Calculated properties

Calculations on a neutral Ga vacancy (next to 3 As and 1 P) in Ga₂Al₃P₄As (space group Cm, No. 8) (30-atom cell, from the pure elements) with r2SCAN (remark: doubtful: it includes the strain energy of another functional's geometry) yield a formation energy E_f of 3.9 eV.